Ru4Ni2Al5Ga (I4/mmm)
functional: vdW-DF
remark: doubtful: it includes the strain energy of another functional's geometry
alloy formation enthalpy from the P4/mmm parent compounds Ru2NiAl3 and Ru2NiGa3: 2.498 meV per atom